DFT results

isolated Sn atom on unsupported graphene with a divacancy whose rim has 4 C sites occupied by O, as adsorbed
functional: r2SCAN+rVV10
remark: this method missed its lab check
d$_⊥$ from the sheet mid-plane: 1.33 Å

lone titanium (Ti) atom on free-standing monolayer h-BN with an isolated B vacancy, lattice stretched 6% in both in-plane directions, transition-state structure for through-plane migration across the sheet
functional: r2SCAN+rVV10
d$_⊥$ from the sheet mid-plane: 0.00 Å
Ti Bader charge: 1.70 e
Hirshfeld moment on Ti: 0.94 μ_B
total magnetization: 1 μ_B
minimum Ti–N distance: 1.87 Å
E$_{def}$(sheet): 0.49 eV

free-standing monolayer h-BN with a four-atom hole (one N and its three neighbours) whose 6 rim atoms each carry one H, plus one adsorbed Cr atom, transition-state structure for through-plane migration across the sheet
functional: r2SCAN+rVV10
d$_⊥$ from the sheet mid-plane: 0.00 Å
Cr Bader charge: 0.30 e
Hirshfeld moment on Cr: 4.97 μ_B
total magnetization: 6 μ_B
minimum Cr–N distance: 2.28 Å
E$_{def}$(sheet): 0.82 eV

Ru single atom on pristine 1T-phase TiS$_2$ monolayer, free-standing, at the lowest-energy site
functional: r2SCAN+rVV10
d$_⊥$ from the sheet mid-plane: 0.94 Å
Ru Bader charge: 0.27 e
Hirshfeld moment on Ru: 0.00 μ_B
total magnetization: 0 μ_B
minimum Ru–S distance: 2.27 Å
minimum Ru–Ti distance: 2.31 Å

Cs single atom on pristine 1T-phase TiS$_2$ monolayer, free-standing, as adsorbed
functional: r2SCAN+rVV10
remark: this method missed its lab check
d$_⊥$ from the sheet mid-plane: 4.12 Å

Li (single atom) / free-standing 1L h-BN with tetravacancy (1 B + 3 adjacent atoms missing), as adsorbed
functional: r2SCAN+rVV10
remark: this method missed its lab check
d$_⊥$ from the sheet mid-plane: 0.02 Å

isolated Nb atom on unsupported graphene with a divacancy whose rim has 4 C sites occupied by N, transition-state structure for through-plane migration across the sheet
functional: r2SCAN+rVV10
d$_⊥$ from the sheet mid-plane: 0.21 Å
Nb Bader charge: 1.91 e
Hirshfeld moment on Nb: 1.03 μ_B
total magnetization: 1 μ_B
minimum Nb–N distance: 1.94 Å
minimum Nb–C distance: 2.45 Å

one W atom on a free-standing trigonal-prismatic (1H) MoS$_2$ monolayer with two adjacent S top-bottom pairs missing, transition-state structure for through-plane migration across the sheet
functional: r2SCAN+rVV10
d$_⊥$ from the sheet mid-plane: 0.72 Å
W Bader charge: 0.49 e
Hirshfeld moment on W: 0.00 μ_B
total magnetization: 0 μ_B
minimum W–Mo distance: 2.36 Å
minimum W–S distance: 2.50 Å

single K atom on freestanding pristine monolayer GaSe, as adsorbed
functional: r2SCAN+rVV10
remark: this method missed its lab check
d$_⊥$ from the sheet mid-plane: 4.79 Å

He-graphene system (single atom, defect-free sheet, no substrate), at the TS for diffusion through the layer
functional: r2SCAN+rVV10
absolute height relative to the sheet midplane: 0.00 Å
Bader charge q on the He atom: -0.11 e
shortest distance between the guest He and the C atoms of the sheet: 1.52 Å
in-plane dilation Δr of the opening, as the mean displacement of the closest atoms away from the guest: 0.10 Å
maximum atomic displacement Δr$_{max}$ within the membrane: 0.10 Å
sheet distortion energy ΔE$_{dist}$: 1.38 eV

single W atom on freestanding 1T-SnS$_2$ monolayer with two S vacancies at nearest sites on opposite faces, transition-state structure for through-plane migration across the sheet
functional: r2SCAN+rVV10
d$_⊥$ from the sheet mid-plane: 1.04 Å
W Bader charge: 1.02 e
Hirshfeld moment on W: 0.00 μ_B
total magnetization: 0 μ_B
minimum W–S distance: 2.14 Å
minimum W–Sn distance: 2.66 Å

isolated Zn atom on unsupported graphene with a divacancy whose rim has 4 C sites occupied by O, transition-state structure for through-plane migration across the sheet
functional: r2SCAN+rVV10
d$_⊥$ from the sheet mid-plane: 0.34 Å
Zn Bader charge: 1.32 e
minimum Zn–O distance: 1.93 Å
E$_{def}$(sheet): 0.80 eV